{"formula": "ZnO(0001) with a TaB overlayer", "xc": "r²SCAN with HSE06 band edges", "remark": "this method failed its lab check", "electron barrier [eV]": -0.49, "hole barrier [eV]": 2.99}
{"formula": "AlGaN2(0001) with a NbCr2 overlayer", "xc": "DFT-r2SCAN", "interface energy [J/m²]": 0.93}
{"formula": "a-ZrO2 covered by largely disordered Ca3Mo", "xc": "DFT-r2SCAN", "remark": "a learned potential made the glass", "work function of the parted electrode [eV]": 2.926, "unrelaxed work of separation [J/m²]": 4.089}
{"formula": "Pm-3n Nb3Au(111) on Fm-3m Co(111)", "xc": "r²SCAN+rVV10", "work of separation [J/m²]": 4.01, "shortest distance across [Å]": 2.39, "contact potential [eV]": -1.19}
{"formula": "a-ZrO2 covered by MoSn", "xc": "DFT-r2SCAN", "remark": "a learned potential made the glass", "work function of the parted electrode [eV]": 4.403, "unrelaxed work of separation [J/m²]": 0.438}
{"formula": "In(101)/Ta3N5(110)", "xc": "r²SCAN+rVV10 with HSE06 band edges", "remark": "this method failed a lab check: a barrier's change between two metals on one substrate", "electron barrier [eV]": 0.20, "hole barrier [eV]": 2.04}
{"formula": "Cu2GeTe3(010)/TiS3(001)", "xc": "r²SCAN+rVV10 with HSE06 band edges", "remark": "this method failed a lab check: a barrier's change between two metals on one substrate", "electron barrier [eV]": 0.30, "hole barrier [eV]": 0.78}
{"formula": "c-BN(100)/Ge(100) junction", "xc": "r²SCAN+rVV10 with HSE06 band edges", "valence offset (film less substrate) [eV]": -3.69, "conduction offset (film less substrate) [eV]": 1.43}
{"formula": "copper interstitial at the interface between SiO2 and the Si0.75Ge0.25(001) substrate", "case": "areal density 1.66 × 10¹⁴ cm⁻²", "xc": "DFT-r2SCAN", "remark": "a nearly equal site gives another shift; includes band bending; an idealized interface; this method failed its lab check", "potential step from the dopant (rise of SiO2's bands against Si0.75Ge0.25's) [eV]": -0.37}
{"formula": "Pt in place of Ti at the interface of C49-TiSi2(021) on Si(110)", "case": "1.19×10¹⁴ per cm²", "xc": "DFT-HSE06", "remark": "another sort of site lies lower; a nearly equal site gives another shift; an idealized interface; the same calculation in r2SCAN failed its lab check", "shift of the electron barrier (doped less clean) [eV]": -0.05}
{"formula": "Mg0.625Cd0.375Se/MgS heterojunction, pseudomorphic on Hg0.25Zn0.75Se(001)", "xc": "HSE06 with spin–orbit coupling", "electron barrier from the first layer into the second [eV]": 0.753, "hole barrier from the first layer into the second [eV]": 1.118, "calculated first layer's gap [eV]": 2.510, "calculated second layer's gap [eV]": 4.382}
{"formula": "InAlP2(001) with a NbB2 overlayer", "xc": "r²SCAN with HSE06 band edges", "remark": "this method failed a lab check: a barrier's change between two contacts on one III–V crystal; this method failed a lab check: a barrier's change between two nitrides or other such compounds on Si or Ge", "electron barrier [eV]": 0.99, "hole barrier [eV]": 1.24}
{"formula": "a-ZrO2 covered by Ag3Mg", "xc": "r²SCAN with HSE06 band edges", "remark": "a learned potential made the glass; doubtful", "hole barrier [eV]": 4.283}
{"formula": "TaSi2(0001)/Sb(0001) junction", "xc": "r²SCAN+rVV10", "work of separation [J/m²]": 1.57, "shortest distance across [Å]": 2.58, "contact potential [eV]": 0.15}
{"formula": "HfSiO4(101)/NiSi2(110) junction", "xc": "r²SCAN+rVV10", "remark": "this method missed its lab check", "electronic permittivity of the film along the normal": 3.77}
{"formula": "Si(100) with a Lu5Si3 overlayer", "xc": "DFT-r2SCAN", "interface energy [J/m²]": 0.91}
{"formula": "SnSe2 on ZrNI", "xc": "HSE06 with r²SCAN's spin-orbit shift", "calculated lower sheet's gap [eV]": 1.168, "calculated upper sheet's gap [eV]": 1.452}
{"formula": "In(101) on NiSi2(111) (fluorite structure)", "xc": "r²SCAN+rVV10", "work of separation [J/m²]": 1.38, "work of adhesion (at most twice the metal's surface energy) [J/m²]": 1.03, "contact angle [degrees]": 0, "spacing [Å]": 2.29}
{"formula": "VIr3(111)/PtF4(010) junction", "xc": "r²SCAN+rVV10", "remark": "this method failed a lab check: work of separation", "work of separation [J/m²]": 3.27}
{"formula": "Si(110) with a V5Si3 overlayer, with F segregated at the interface", "xc": "r²SCAN with HSE06 band edges", "remark": "this method failed its lab check", "electron barrier [eV]": 0.47, "hole barrier [eV]": 0.65}
{"formula": "CrSi2(10-10)/TlBr(110) junction", "xc": "r²SCAN+rVV10", "shortest distance across [Å]": 2.37}
{"formula": "AlGaN2(000-1) with a TaIr3 overlayer", "xc": "DFT-r2SCAN", "interface energy [J/m²]": 1.83}
{"formula": "Rh2P(100)/InP(100) junction", "xc": "r²SCAN+rVV10", "shortest distance across [Å]": 2.21}
{"formula": "CoGa3(001)/Li3TaO4(001) junction", "xc": "r²SCAN+rVV10", "remark": "this method failed a lab check: work of separation", "work of separation [J/m²]": 1.14}